Calculated properties

Crystal	Space group	Functional	Density [g/cm³]	Energy above competing phases [meV/atom]	Cohesive energy [eV/atom]	States at Fermi level [per eV per atom]
Zr3AsN3	P63/mcm, no. 193	r²SCAN	5.69	99	6.48	0.20